Computed values

Task: estimate the r²SCAN+rVV10 result for ZnO (wurtzite), Be content 8.33% of cation sites ((0001) film, equibiaxial strain +2%, one SQS realization, cell contents Zn44Be4O48).
Answer: volume per cation 22.83 Å^3, c/a ratio 1.547, mean wurtzite u value 0.3900 and average in-plane normal stress, (σ1 + σ2)/2, tension positive 4.5 GPa

Q: What does DFT-r2SCAN give for an interstitial iron atom in boron nitride (BN) [F-43m] (remark: a lower state may be missing)?
A: The on-site magnetic moment of Fe in the -1 charge state, integrated over the PAW sphere is 0.94 μB.

Q: What does r²SCAN+rVV10 give for a Ta atom (in Cl4Ta; bonded to 4 Cl, and to 2 O of the surface) of the adsorbed product of the step O-H* + TaCl5 → O-TaCl4* + HCl on α-cristobalite SiO2(101) slab with single (Q3) silanols at a coverage of 4.9 nm⁻² (adsorbed at an areal density of 0.61/nm²) (remark: the product may have lower forms)?
A: The min. Ta-Cl bond distance is 2.26 Å, the largest bond length d(Ta–Cl) is 2.37 Å, the min. Ta-O bond length (to surface) is 1.90 Å, the longest adsorbate–surface Ta–O bond is 2.34 Å and the vertical position with respect to the top non-H surface atom prior to adsorption is 1.3 Å.

Task: estimate the r²SCAN+rVV10 result for HF(ads) on clean Rh(111) (adsorbed without dissociation, 1.01/nm²).
Answer: shortest bond length between an F atom of the adsorbate and an Rh atom of the surface 2.56 Å and largest F-H bond length change, adsorbed minus free molecule 0.017 Å

Task: estimate the r²SCAN+rVV10 result for Al0.75Sc0.25N (wurtzite), Y content 8.33% of cation sites ((0001) film, +1% biaxial strain, Al32Sc12Y4N48 SQS cell, homogeneous polarization switching via the h-BN-like structure) (remark: this method missed its lab check; real films switch at far lower fields).
Answer: intrinsic coercive field for forward switching, from the steepest slope of the energy path 21.7 MV/cm and intrinsic coercive field for backward switching, from the steepest slope of the energy path 20.2 MV/cm

Task: estimate the r²SCAN ΔSCF result for an O atom (neighbours Ga at 1.90 Å (which has 5 O), Ga at 2.04 Å (5 O), In at 2.12 Å (6 O), In at 2.30 Å (6 O)) in melt-quenched amorphous InGaZnO4 (quench rate 270 K/ps) (quenched sample no. 7, free of defects) (remark: not checked against measurements; a learned potential made the glass).
Answer: O 1s XPS binding energy shift vs. the mean over O atoms in the defect-free film 0.00 eV

Task: estimate the harmonic transition-state theory on rev-vdW-DF2 result for the reaction cyclo[BBB]* → BBB* on Ru(0001) (remark: this method missed its lab check on barriers).
Answer: lg(k_fwd/s⁻¹) at 200 °C 11.8, lg(k_fwd/s⁻¹) at 300 °C 12.0, lg(k_fwd/s⁻¹) at 400 °C 12.2 and log10(k_rev/s⁻¹) at 300 °C 4.5

Task: estimate the r²SCAN+rVV10 result for a ferroelectric Pca2_1 Hf0.5Zr0.5O2(001) film sandwiched between Cu(110) electrodes under short-circuit conditions (film thickness 8 cation planes, chemically ordered alloy, face-centered cubic copper strained in-plane to match the film, atomically sharp interfaces, single-domain state, P measured from cubic fluorite) (remark: this method missed its lab check; includes any change in the interface's bonding).
Answer: switching-induced shift of the electron injection barrier (P away from minus toward the electrode) -0.14 eV, n-type SBH difference between polarization states (away from minus toward the electrode, scaled to large film thickness) -0.13 eV and λ_eff of the electrode/film interface -0.011 Å